First-principles data

According to r2SCAN+rVV10 + harmonic transition-state theory on rescaled r2SCAN geometries and vibrations, migration of the fluorine interstitial in Al$_3$Ti (space group I4/mmm) (slowest direction, parallel to [001]) (remark: not checked against measurements) has a log10 of the diffusivity in m²/s (100 °C) of -15.7, a log10 of the diffusivity in m²/s (400 °C) of -11.5, a log10 of the diffusivity in m²/s (800 °C) of -9.6, an activation energy of diffusion (Arrhenius slope at 400 °C) of 0.69 eV and a log10 of the diffusion prefactor D0 in m²/s (400 °C) of -6.4.

At the GGA-PBEsol level, rutile TiO2 with 2 Y for Ti and 2 Cl for O in 8 formula units (lowest arrangement found, stress-free, space group Imma, the ideal rutile cell's axes a ≤ b) (remark: the same calculation in r2SCAN+rVV10 missed its lab check; undoped rutile TiO2 comes out much too soft) shows a soft-mode frequency along a of 76 cm-1, a soft-mode frequency along b of 76 cm-1, a soft-mode frequency along c of 197 cm-1, a soft-mode share of the ionic permittivity along a of 0.14, a soft-mode share of the ionic permittivity along b of 0.14 and a soft-mode share of the ionic permittivity along c of 0.15.

According to r²SCAN, a Ga atom (bonded to 4 O; 3.70 Å from the defect) at an O vacancy (charge 0; the missing O was bonded to 2 In and 2 Ga; nearest metals In at 1.9 Å, Ga at 2.2 Å, In at 2.3 Å, Ga at 2.4 Å and In at 2.9 Å) in amorphous In-Ga-Zn oxide (In:Ga:Zn = 3:2:1) (remark: not checked against measurements; a learned potential made the glass; with the core hole its sign may differ) has an initial-state Ga 1s binding-energy shift (relative to its element's mean in the defect-free film) of 0.17 eV and an initial-state Ga 1s binding-energy shift (relative to the same atom without the defect) of 0.10 eV.

According to ωB97M-V/SMD//B3LYP-D4, the aqueous reaction CH3C(O)OOH + Si(OH)3(AsH2) → CH3COOH + Si(OH)3(OAsH2) (undissociated molecules at 1 mol/L in pure water, no explicit solvent) (remark: checked against only a few measurements) has a Gibbs energy of reaction at 25 °C of -401.5 kJ/mol and an electronic energy of reaction of -407.9 kJ/mol.

According to r²SCAN, the recoil ejection of TiO from the surface of initially bare TiN(100), then modified (N replaced by 2 O: 1.4 per nm²) (kick along the outward normal to the group TiO as a whole, which has 4 Ti-N and 1 Ti-O bonds to the surface and whose Ti lies 1.65 Å below the highest atom, 0.71 nm² cell at 0 K) has a mean length of its Ti-N bonds to the surface (before the kick) of 2.28 Å, a length of its Ti-O bond to the surface (before the kick) of 2.21 Å, a Ti-O bond length within the group (before the kick) of 1.66 Å, a total Bader charge of the group (before the kick) of 1.01 e, a Bader charge of the kicked Ti (before the kick) of 1.96 e and a mean Bader charge of the N bonded to it (before the kick) of -1.70 e.

According to r2SCAN+SOC, cubic Laves phase Cr$_2$Ta (r²SCAN geometry) has a mean Fermi velocity of 3.40 ×10⁵ m/s.

At the RPBE//r2SCAN+rVV10 level, the reaction Zn* + THF(g) → Zn(THF)* at a top Zn atom (originally bonded to 4 F and 1 O) on fluorinated wurtzite ZnO(10-10), with 11.9 F per nm² (1.34 nm² cell) (remark: not checked against measurements; the surface is metastable, as it has a lower form) shows a reaction energy of the ligand's uptake of 0.23 eV.

At the PBEsol on r2SCAN geometries level, one additional Li atom in a densified amorphous SiO$_2$ network (q = +1, midgap Fermi level, mean over the most stable site in each supercell) (remark: not checked against measurements; the glass is a bond-switching model) shows a solution energy (against bulk Li) of -1.91 eV and a solution energy (against a free Li atom) of -3.59 eV.